Computed values

Ra₂ZrO₄ [No. 139] was studied in r²SCAN, where its calculated band gap equals 3.5 eV. Within HSE06, the (001) surface of Ag2Cu [Fmmm] (16.4 Å film) is found to have a calculated band gap of 0.0 eV. Within LMBJ, ordered Ba₀.₅Sr₁.₅MgSi₂O₇ [No. 8] is found to have a calculated band gap of 7.3 eV. A (100)-oriented surface of Sc₂Pd₂Sn [No. 127] (7.5 Å thin film) was studied in HSE06, where its calculated band gap equals 0.0 eV. A (111)-oriented surface of Fr₂WBr₆ [No. 225] (12.3 Å thin film) was studied in BEEF-vdW, where its calculated band gap equals 0.0 eV. stetindite (CeSiO₄) was studied in HSE06, where its calculated band gap equals 3.3 eV. Within HSE06, In2GaAlO6 [R-3] is found to have a calculated band gap of 3.7 eV. Within HSE06, a (112̄0)-oriented surface of SrLaZn₂Si₂ [No. 164] (8.4 Å thin film) is found to have a calculated band gap of 0.0 eV. Within r²SCAN, the (001) surface of Cu6Zn5Ge [P2/m] (12.7 Å film) is found to have a calculated band gap of 0.0 eV. A (110)-oriented surface of AgCu₂ [No. 139] (5.7 Å thin film) was studied in r²SCAN, where its calculated band gap equals 0.0 eV. Within HSE06, a (001)-oriented surface of ScNiAl₂ [No. 63] (10.0 Å thin film) is found to have a calculated band gap of 0.0 eV. Within HSE03, a (110)-oriented surface of Mn₂GaGe [No. 107] (3.8 Å thin film) is found to have a calculated band gap of 0.0 eV.